{"compound": "m-hafnium oxide", "system": "Ti_i, charge +3, spin 1/2, about C1 symmetry, nucleus: Hf with 7 O at 2.02 to 2.27 Å and 1 Ti at 2.69 Å, 2.69 Å from the atom with the most spin", "method": "PBEsol on HSE06 geometries", "Voronoi atomic spin population ρ [electrons]": 0.055}